{"formula": "FeCo2Al in contact with AlN(000-1)", "xc": "r2SCAN with HSE06 band edges", "remark": "this method failed its lab check", "electron barrier height [eV]": 2.91, "hole barrier height [eV]": 2.69}
{"formula": "Ni(111) on HfGeO4(001) (scheelite structure)", "xc": "r2SCAN+rVV10 with HSE06 band edges", "electron barrier height [eV]": 2.25}
{"formula": "β′-TaRu(101)/SiC(110) (F-43m) contact", "xc": "r2SCAN+rVV10 with HSE06 band edges", "remark": "this method failed a lab check: a barrier's change between two metals on one substrate", "electron barrier height [eV]": 0.97, "hole barrier height [eV]": 1.25}
{"formula": "Ga_Ge substitutional impurity at the NiGe(101)∥Ge(111) interface", "case": "1.79×10¹⁴ per cm²", "xc": "HSE06", "remark": "an idealized interface; the same calculation in r2SCAN failed its lab check", "electron Schottky barrier height [eV]": 0.59, "valence-band Schottky barrier [eV]": 0.16}
{"formula": "NiGe in contact with Cd2SeTe(110)", "xc": "r2SCAN with HSE06 band edges", "remark": "this method failed a lab check: a barrier's change between two contacts on one III–V crystal; this method failed a lab check: a barrier's change between two nitrides or other such compounds on Si or Ge", "electron barrier height [eV]": 0.01, "hole barrier height [eV]": 1.09}
{"formula": "Ir2P in contact with 6H-SiC(0001)", "xc": "r2SCAN with HSE06 band edges", "remark": "this method failed its lab check", "electron barrier height [eV]": 1.69, "hole barrier height [eV]": 1.22}
{"formula": "bcc W(110)/cubic Ba2MgWO6(110) contact", "xc": "r2SCAN+rVV10 with HSE06 band edges", "remark": "this method failed a lab check: a barrier's change between two metals on one substrate", "electron barrier height [eV]": 0.45, "hole barrier height [eV]": 3.84}
{"formula": "ErGa2 in contact with β-Ga2O3(010)", "xc": "r2SCAN with HSE06 band edges", "remark": "this method failed its lab check; 4f levels left out", "electron barrier height [eV]": 0.52, "hole barrier height [eV]": 3.66}
{"formula": "Ta(111)–1L-WS2 interface", "xc": "r2SCAN+rVV10 with HSE06 band edges", "remark": "this method failed a lab check: a barrier's change between two contacts, against spectra", "electron barrier height [eV]": 0.631, "hole barrier height [eV]": 1.435}
{"formula": "GdSi2 in contact with Si(110), with Ge segregation", "xc": "r2SCAN with HSE06 band edges", "remark": "this method failed its lab check; 4f levels left out", "electron barrier height [eV]": 0.74, "hole barrier height [eV]": 0.38}
{"formula": "CoSi2 on α-Ga2O3(0001)", "xc": "r2SCAN with HSE06 band edges", "remark": "this method failed its lab check", "electron barrier height [eV]": 0.99, "hole barrier height [eV]": 3.63}
{"formula": "Sc3Si5 on CdTe(001)", "xc": "r2SCAN with HSE06 band edges", "remark": "this method failed a lab check: a barrier's change between two contacts on one III–V crystal; this method failed a lab check: a barrier's change between two nitrides or other such compounds on Si or Ge", "electron barrier height [eV]": 0.24, "hole barrier height [eV]": 1.01}
{"formula": "La3In in contact with CdTe(001)", "xc": "r2SCAN with HSE06 band edges", "remark": "this method failed its lab check", "electron barrier height [eV]": -0.29, "hole barrier height [eV]": 1.53}
{"formula": "orthorhombic NiGe(001)/cubic BaO(100) contact", "xc": "r2SCAN+rVV10 with HSE06 band edges", "remark": "this method failed a lab check: a barrier's change between two metals on one substrate", "electron barrier height [eV]": 0.85, "hole barrier height [eV]": 2.38}
{"formula": "YIn3 in contact with Ge(110)", "xc": "r2SCAN with HSE06 band edges", "remark": "this method failed its lab check", "electron barrier height [eV]": 0.51, "hole barrier height [eV]": 0.14}
{"formula": "YIn in contact with Si(110)", "xc": "r2SCAN with HSE06 band edges", "remark": "this method failed its lab check", "electron barrier height [eV]": 0.37, "hole barrier height [eV]": 0.75}
{"formula": "Zr2Ni in contact with c-BN(001)", "xc": "r2SCAN with HSE06 band edges", "remark": "this method failed its lab check", "electron barrier height [eV]": 3.46, "hole barrier height [eV]": 2.33}
{"formula": "Pm-3m Ti3InN(110) on P-3m1 CaMg2Bi2(0001)", "xc": "r2SCAN+rVV10 with HSE06 band edges", "remark": "this method failed a lab check: a barrier's change between two metals on one substrate", "electron barrier height [eV]": 0.31}
{"formula": "marcasite-type CuSe2(010)/orthorhombic Sc2S3(001) contact", "xc": "r2SCAN+rVV10 with HSE06 band edges", "remark": "this method failed a lab check: a barrier's change between two metals on one substrate", "electron barrier height [eV]": 0.83, "hole barrier height [eV]": 1.11}
{"formula": "hexagonal Tc(10-10)/trigonal Ag2BaS2(10-11) contact", "xc": "r2SCAN+rVV10 with HSE06 band edges", "remark": "this method failed a lab check: a barrier's change between two metals on one substrate", "electron barrier height [eV]": -0.14, "hole barrier height [eV]": 2.13}
{"formula": "Fm-3m ScAs(100) on P63/mmc LaSeF(10-10)", "xc": "r2SCAN+rVV10 with HSE06 band edges", "remark": "this method failed a lab check: a barrier's change between two metals on one substrate", "electron barrier height [eV]": 0.67, "hole barrier height [eV]": 1.78}
{"formula": "Pm-3m TmIn3(110) on Pnma BaCu2Se2(001)", "xc": "r2SCAN+rVV10 with HSE06 band edges", "remark": "this method failed a lab check: a barrier's change between two metals on one substrate; 4f levels left out", "electron barrier height [eV]": 1.10, "hole barrier height [eV]": 0.59}
{"formula": "ScGa3 in contact with 3C-SiC(110)", "xc": "r2SCAN with HSE06 band edges", "remark": "this method failed its lab check", "electron barrier height [eV]": 0.64, "hole barrier height [eV]": 1.59}
{"formula": "PtSn4 on Ga2AsP(110)", "xc": "r2SCAN with HSE06 band edges", "remark": "this method failed its lab check", "electron barrier height [eV]": 1.28, "hole barrier height [eV]": 0.52}